DFT results

YSc2N3 in Cmcm, orthorhombic, nitrogen-site silicon (next to 2 Sc and 3 Y), substituted fraction x = 1/18 | MACE-MPA-0 (machine-learned potential) | substitutional energy 5.5 eV
VWSn(101) slab in I4/mmm, tetragonal, 6.2 Å thick film | r²SCAN | work function 3.9 eV